1. BaO8Sr3 (#69), -3% uniaxial strain along [001]: RS-DDH calculated band gap 5.37 eV
2. CGaTi3 (#221): rSCAN calculated band gap 0.00 eV